DFT results

[r²SCAN] MgCdZnPbS₄ [I4̄, #82], same cell size and shape as MgCdZnHgS₄: calculated band gap = 1.69 eV
[GGA-PBEsol] In4GaP4As [R3m] (remark: doubtful: the gap is so narrow that the bands may be crossed or inverted): calculated band gap = 0.10 eV
[RS-DDH] SrPbMo₂O₈ [I4̄, #82], +0.8% strain applied along the [001] axis: calculated band gap = 5.01 eV
[HSE] NiAg₇ [I4/mmm, #139]: calculated band gap = 0.00 eV